Computed values

crystal & system & functional & remark & initial-state O 1s core-level binding energy shift relative to the O average in the defect-free film [eV] & defect-induced initial-state shift in the O 1s binding energy of the same atom [eV] \\
\hline
amorphous In-Ga mixed oxide with a molar In-to-Ga ratio of 1:2 & O atom (bonded to 2 In and 1 Ga; 2.34 Å from the defect) at an O vacancy holding one H (charge -1; as H on metal; the missing O was bonded to 1 In and 2 Ga; nearest metals Ga at 1.5 Å, In at 1.6 Å, Ga at 2.3 Å, Ga at 3.3 Å and In at 3.4 Å) & DFT-r2SCAN & not checked against measurements; a learned potential made the glass; metals trap two of the electrons, and in HSE06 such forms are almost never as stable as charge +1; without the cell's charged background, about 0.2 eV higher per unit of positive charge; with the core hole its sign may differ & -0.23 & 0.07 \\